Simulation summary

Calculations on a neutral nitrogen vacancy (next to 2 Al and 2 B) in AlBN₂ (P4̄m2, #115) (32-atom cell, μi = μi(pure element)) with LDA (remark: doubtful: it includes the strain energy of another functional's geometry) yield a formation energy of 5.42 eV.
With EAM (force field), we obtain for Au₂CuAg₅ (I4/mmm, #139) a shear modulus (Hill average) of 38.62 GPa, a Young's modulus (Hill average) of 105.3 GPa, a highest zone-centre vibration of the computed cell of 193.7 cm⁻¹, an energy of mixing from AuCu3 and AuAg3 in the Pm-3m structure of 15.56 meV/atom, a Poisson's ratio (Hill average) of 0.363 and a longitudinal speed of sound in a polycrystal of 3.757 km/s.